wurtzite gallium(III) nitride, Na_i center by r²SCAN -> Q_Bader(Na), q = +1 0.79 e
melt-quenched amorphous InGaZnO4 (quench rate 270 K/ps), Ga atom (bonded to 4 O; 3.24 Å from the defect) at interstitial H (charge -1; as H on metal; nearest metals In at 1.7 Å, Zn at 3.0 Å, Ga at 3.2 Å, Zn at 3.4 Å and Zn at 3.5 Å) by r²SCAN (remark: not checked against measurements; a learned potential made the glass; usually not the lowest form at this charge; without the cell's charged background, about 0.2 eV higher per unit of positive charge; with the core hole its sign may differ) -> Ga 1s BE shift (initial state only) vs. mean Ga BE of the defect-free film -0.14 eV, initial-state Ga 1s core-level binding energy shift relative to the same atom in the defect-free structure -0.03 eV
bare (100) face of TiN, C atom (bonded to 3 H and Si; one of 3 alike) of intact adsorbed SiMe3(NMe2), coverage = 0.86/nm2 by PBEsol ΔSCF on r²SCAN+rVV10 geometries (remark: its lab check passed, but had no case like this; the hole is probably overscreened in this small cell) -> BE(C 1s) relative to the Fermi edge with single-line experimental calibration 285.56 eV
Lu-doped wurtzite Al0.67Sc0.33N with Lu on 8.33% of cation sites, fully relaxed, single Al28Sc16Lu4N48 SQS by LDA (remark: the same calculation in r2SCAN+rVV10 missed its lab check) -> ion-clamped dielectric constant perpendicular to c 5.61, out-of-plane optical dielectric constant (parallel to c) 5.90
ordered Ge0.25Si0.75 (space group P-4m2, tetragonal), Rh_Ge center, ordered alloy by HSE06 (remark: less sure for a partly filled d or f shell; this method missed its lab check) -> donor level (0/+) above E_v 0.43 eV, donor level (0/+) below E_c 0.50 eV, acceptor level (−/0) above E_v 0.72 eV, acceptor level (−/0) below E_c 0.21 eV
SiI4 on amorphous HfO2 with 6.7 OH/nm², intact molecule, surface coverage 0.84 nm^-2 by r²SCAN+rVV10 (remark: not checked against measurements; one small patch, and a learned potential made the glass; at best metastable, as a reacted form is lower in r2SCAN+rVV10) -> E_ads (negative for stable adsorption) -1.58 eV
amorphous Al2O3 film surface with an areal OH density of 7.2/nm², reaction O-H* + Hf(NMe2)4 → O-Hf(NMe2)3* + HNMe2 (Hf(NMe2)4 = tetrakis(dimethylamido)hafnium) at a full inhibitor layer of ethanol (bound by EtOH + OH* → C2H5O* + H2O; 5.4 per nm²), in-plane cell area 1.11 nm² by HSE06-D3(BJ)//r²SCAN+rVV10 (remark: not checked against measurements; a surface atom is drawn up, over an unknown barrier; one patch of a glass that a learned potential made; the slab has a lower form) -> ΔE, separated reactants → adsorbed products -0.14 eV, ΔE_r for non-interacting reactants going to non-interacting products 0.07 eV
F-substituted anatase TiO2(101), with 2.6 O/nm² of the initially bare surface replaced by 2 F per O, 1.16 nm² slab cell by rev-vdW-DF2//r²SCAN+rVV10 -> vacuum level shift relative to the unmodified surface, referenced to the electrostatic potential deep in the slab 0.98 eV
clean (0001) facet of Ru, reaction C2H3O2* → CH3* + CO2 at a full inhibitor layer of acetic acid (bound by AcOH → C2H3O2* + ½ H2; 7.6 per nm²), in-plane cell area 1.57 nm² by optB88-vdW//r²SCAN+rVV10 (remark: r2SCAN+rVV10 missed its lab check on layers' densities and losses; other bonds change too) -> activation energy (E_act) 3.22 eV, ΔE_rxn (separated products) 1.34 eV
HfSi2 (space group Cmcm), jump of one host Hf atom into a neighboring Hf vacancy, 3.58 Å jump with fractional vector 0, -0.21, -0.5 by r²SCAN (remark: not checked against measurements; another atom leaves its site on the way) -> activation barrier for the jump 5.64 eV
alpha-quartz silicon dioxide (space group P3_221, trigonal), Cu_i center, charge +2, spin 1/2, about C1 symmetry, nucleus: O with 2 Si at 1.63 to 1.67 Å, 2.4 Å from the atom with the most spin by PBEsol on HSE06 geometries (remark: the sign means little, as η is near 1) -> C_Q(¹⁷O) -4.46 MHz
an antiparallel bilayer of MoSe2 in AbA CbC stacking, sites lettered from the bottom, anions in capitals by rev-vdW-DF2 (remark: not checked against measurements) -> VBM relative to the vacuum level above -5.401 eV, CB edge position vs. top vacuum level -4.151 eV
gas-phase reaction Hf(MeCp)2(CH3)2 + cyclo[OSiH2OSiH2] → Hf(OSiH2OSiH2CH3)(MeCp)2(CH3), second reactant: a molecular model of a siloxane ring of two Si; surface modeled: silica by ωB97X-D3(BJ) -> Hirshfeld partial charge on Hf in the reaction product 0.58 e, net atomic charge on the product's reaction-site Si from Hirshfeld population analysis 0.41 e
BHCl(ads) → BCl(ads) + H(ads) on the Rh(111) surface by rev-vdW-DF2 (remark: not checked against measurements) -> reaction energy at infinite separation of the adsorbed species -0.92 eV
CHCC(ads) → CCC(ads) + H(ads) on Si-terminated TaSi2(10-12) by r²SCAN+rVV10//rev-vdW-DF2 (remark: the same calculation in rev-vdW-DF2 missed its lab check; the surface itself rearranges) -> forward activation barrier from the adsorbed reactant 1.37 eV
amorphous oxide of Ga and Zn in the atomic ratio 1:2, O atom (bonded to 1 Ga and 2 Zn; 2.87 Å from the defect) at interstitial H (charge +1; as a hydroxyl; nearest metals Ga at 2.4 Å, Zn at 2.5 Å, Zn at 2.6 Å, Ga at 2.8 Å and Zn at 3.1 Å) by r²SCAN (remark: such values missed their lab check; a learned potential made the glass; the sign means little, as η is near 1) -> C_Q(¹⁷O) -2.90 MHz, η (EFG) 0.90
amorphous oxide with a metal composition of In:Ga:Zn = 1:1:4, O atom (bonded to 2 In and 2 Zn at 1.95 to 2.31 Å), pristine, quenched model 1 by HSE06 on r²SCAN geometries (remark: such values missed their lab check; a learned potential made the glass) -> C_Q(¹⁷O) 2.82 MHz
uncovered (110) face of molybdenum, W atom (bonded to 6 F, and to Mo of the surface) of intact adsorbed WF6, coverage = 0.89/nm2 by PBEsol ΔSCF on r²SCAN+rVV10 geometries (remark: not checked against measurements; partly dissociated, with a bond stretched by over 18%; at best metastable, as a reacted form is lower; less sure for a transition metal in a compound) -> W 4f7/2 binding energy shift relative to W bonded to 6 F in gas-phase WF6, with the work function of the adsorbate-free surface added -7.05 eV
ion-pair production in the gas phase (e + ReOCl → ReO⁺ + Cl⁻ + e) by r²SCAN-D4//ωB97X-D3(BJ) (remark: not checked against measurements; a ground state's spin is unsure) -> thermochemical threshold at 0 K 9.73 eV
diamond cubic elemental silicon (space group Fd-3m, cubic), Au_i center, charge 0, spin 1/2, about Td symmetry, nucleus: Si with 4 Si at 2.34 to 2.35 Å, 4.83 Å from the atom with the most spin, mean of 4 alike by HSE06 (remark: this charge is never the stable one; probably depends on the cell's size; the isotropic part lacks core polarization) -> Si-29 contact hyperfine constant -69.9 MHz, axial component b of the ²⁹Si hyperfine tensor (A∥ = a + 2b) -3.74 MHz
gas-phase DEA reaction InF2Br + e⁻ → InF2⁻ + Br by CCSD(T)//ωB97X-D3(BJ) (remark: not checked against measurements) -> thermochemical threshold at 0 K -0.07 eV
reaction intermediate of Al(CH3)2Cl + AlH3 → AlH(CH3)Cl + AlH2(CH3) (ligand exchange, gas phase), singlet spin state, old bonds retained alongside the new by PBE0-D3(BJ)//ωB97X-D3(BJ) (remark: not checked against measurements) -> enthalpy change from the free reactants at 298 K -116.2 kJ/mol
bond cleavage in adsorbed SiClI2 yielding SiClI* + I* on the Mo/Si termination of tetragonal MoSi2(110) by harmonic transition-state theory on RPBE//rev-vdW-DF2 (remark: further bonds break past the saddle) -> log10 k_f(200 °C) in s⁻¹ 11.1, log10 k_f(300 °C) in s⁻¹ 11.3, log10 k_f(400 °C) in s⁻¹ 11.5, log10 of the backward rate constant in site⁻¹ s⁻¹ at 300 °C and unit coverages 12.1
one Rh atom on free-standing monolayer 1H-MoTe2 with one Mo vacancy by r²SCAN+rVV10 (remark: not checked against measurements; leaving the opening costs more) -> out-of-plane migration barrier through the layer, starting at the deepest site 4.30 eV
gas-phase reaction Ta(NtBu)(NEtMe)3 + NH3 → Ta(NtBu)(NH2)(NEtMe)2 + HNEtMe by PBE0-D3(BJ) -> absolute wavenumber of the transition state's imaginary normal mode 1265 cm-1, TS N-H bond distance (cleaving bond) 1.286 Å, TS Ta-N bond distance (cleaving bond) 2.265 Å, TS N-H bond distance (bond being made) 1.295 Å, TS Ta-N bond distance (bond being made) 2.265 Å
amorphous oxide with a metal composition of In:Ga:Zn = 1:3:6, Zn atom (bonded to 5 O; to 4 O without the defect; 2.52 Å from the defect) at interstitial H (charge -1; as a hydroxyl; nearest metals Ga at 2.3 Å, Zn at 2.4 Å, Zn at 2.5 Å, Zn at 2.6 Å and Zn at 2.6 Å) by r²SCAN (remark: such values missed their lab check; a learned potential made the glass; metals trap two of the electrons, and in HSE06 such forms are almost never as stable as charge +1; includes a lasting rearrangement of the glass) -> ⁶⁷Zn C_Q 12.6 MHz, η (EFG) 0.14
AlH(CH3)2 on the mixed aluminum/rhodium-terminated RhAl (110) surface by optB88-vdW//rev-vdW-DF2 (remark: the same calculation in rev-vdW-DF2 missed its lab check; a bond is so stretched that an adsorbate may be little more than its pieces) -> adsorption energy (negative values indicate binding) -2.36 eV, formation energy, ΔE_form, using solid Al, CH4 gas and H2 gas as references -0.75 eV
adsorbed H2 + adsorbed I → adsorbed HI + adsorbed H over Cu(111) by optB88-vdW//rev-vdW-DF2 (remark: the same calculation in rev-vdW-DF2 missed its lab check; probably too high; only an estimate, as no saddle converged) -> activation barrier with respect to the separately adsorbed reactants 1.28 eV
gas-phase DEA reaction PHCl2 + e⁻ → PCl2⁻ + H by B2GP-PLYP-D3(BJ)//ωB97X-D3(BJ) (remark: not checked against measurements) -> thermochemical threshold at 0 K 1.42 eV
the aqueous reaction CH3C(O)OOH + Si(OH)(GeH3)3 → CH3COOH + Si(OH)(GeH3)2(OGeH3), undissociated molecules at 1 mol/L in pure water, no explicit solvent by ωB97M-V/SMD//B3LYP-D4 (remark: checked against only a few measurements) -> reaction free energy at 25 °C -449.5 kJ/mol, electronic reaction energy -455.2 kJ/mol
reaction As(SH)3(g) + e⁻ → As(SH)2⁺(g) + SH⁻(g) + e⁻ by r²SCAN-D4//ωB97X-D3(BJ) (remark: not checked against measurements) -> thermochemical threshold at 0 K 7.57 eV
aqueous species Si(CH3)2(OH)–OH, starting species, no attack yet on the dash-marked bond by B3LYP-D4/C-PCM -> r(Si–O_leaving) 1.668 Å